Calculated properties

Within B3LYP-D4/C-PCM, the first transition state in the aqueous cleavage of the Si-C bond of Si(CH3)2(OH)-CH3 (a cluster model of a low-k organosilicate) by HF (3 further explicit waters, etchant at 1 mol/L, dissociative path; at this point: Si-C breaks and H transfer) is found to have a Si(central)–C(leaving) bond length of 2.059 Å and an absolute value of the imaginary frequency of 555 cm^-1.

Within B3LYP-D4/C-PCM, the third transition state in the aqueous cleavage of the Si-C bond of SiF3-CH3 (a cluster model of a low-k organosilicate) by HF2⁻ (6 further explicit waters, etchant at 1 mol/L, associative path; at this point: Si-C breaks and H transfer) is found to have a Si(central)–C(leaving) bond length of 2.116 Å and an absolute value of the imaginary frequency of 1191 cm^-1.

Within B3LYP-D4/C-PCM, the intermediate in the aqueous cleavage of the Si-C bond of Si(OH)3-CH3 (a cluster model of a low-k organosilicate) by NH2O⁻ (3 further explicit waters, etchant at 1 mol/L, associative path; at this point: adduct) is found to have a Si(central)–C(leaving) bond length of 1.885 Å.

Within B3LYP-D4/C-PCM, the first intermediate in the aqueous cleavage of the Si-C bond of Si(CH3)2(OH)-CH3 (a cluster model of a low-k organosilicate) by acid hydrolysis with H3O⁺ (3 further explicit waters, etchant at 1 mol/L, dissociative path; at this point: with the bond broken and nothing in its place) is found to have a Si(central)–C(leaving) bond length of 2.838 Å.

gaseous SiEt(NMe2)2 (name: bis(dimethylamido)(ethyl)silicon) was studied in ωB97X-D3(BJ), where its Si–C distance (center to ligand) equals 1.896 Å, its Si–N distance (center to ligand) equals 1.732 Å, its smallest ∠(C–Si–N) equals 108 deg, its ∠(C–Si–N)_max equals 113 deg and its bond angle ∠(N–Si–N) equals 106 deg.

Within B3LYP-D4/C-PCM, the intermediate in the aqueous cleavage of the Si-C bond of Si(OSiH3)3-CH3 (a cluster model of a low-k organosilicate) by water (helped by ethylenediamine) (3 further explicit waters, etchant at 1 mol/L, associative path; at this point: adduct) is found to have a Si(central)–C(leaving) bond length of 1.878 Å.

the first intermediate in the aqueous cleavage of the Si-C bond of SiF3-CH3 (a cluster model of a low-k organosilicate) by F⁻ (4 further explicit waters, etchant at 1 mol/L, associative path; at this point: adduct) was studied in B3LYP-D4/C-PCM, where its Si(central)–C(leaving) bond length equals 1.860 Å.

the reactant complex of the gas-phase reaction HfCpCl3 + Si(NH2)4 → Hf(NH2)Cl3 + Si(NH2)3(cyclo[CHCHCHCHCH]) (singlet; second reactant: a molecular model of an amino group; surface modeled: silicon nitride) was studied in ωB97X-D3(BJ), where its distance between the Si and C atoms that become bonded in the reaction equals 3.57 Å and its Mayer bond order (MBO) of the Si–C bond created during the reaction equals 0.00.

the intermediate in the aqueous cleavage of the Si-C bond of Si(OH)3-CH2SiH3 (a cluster model of SiC or SiCO) by F⁻ (4 further explicit waters, etchant at 1 mol/L, associative path; at this point: adduct) was studied in B3LYP-D4/C-PCM, where its Si(central)–C(leaving) bond length equals 1.884 Å, its internuclear separation R(Si–F) of the new bond equals 1.779 Å and its angle between the newly formed bond and the leaving-group bond equals 91 deg.

the transition state of the gas-phase reaction Hf(CH3O)(MeCp)2(CH3) + Si(NH2)4 → Hf(CH3O)(MeCp)2(NH2) + Si(CH3)(NH2)3 (singlet path; second reactant: a molecular model of an amino group; surface modeled: silicon nitride) was studied in ωB97X-D3(BJ) (remark: another of the model's groups binds in the highest saddle, which may lie too low), where its bond-forming Si···C distance equals 2.46 Å and its Mayer's bond order for the nascent silicon-carbon bond equals 0.32.

Within B3LYP-D4/C-PCM, the second transition state in the aqueous cleavage of the Si-C bond of Si(OH)3-CH2OH (a cluster model of a low-k film, as made or after a plasma) by HF (3 further explicit waters, etchant at 1 mol/L, associative path; at this point: Si-C breaks and 4 H transfers) is found to have a Si(central)–C(leaving) bond length of 2.094 Å and an absolute value of the imaginary frequency of 1326 cm^-1.

Within ωB97X-D3(BJ), gaseous SiMe3⁻ (singlet, anion of: trimethylsilyl radical) is found to have a Si–C distance (center to ligand) of 1.948 Å and a bond angle ∠(C–Si–C) of 97 deg.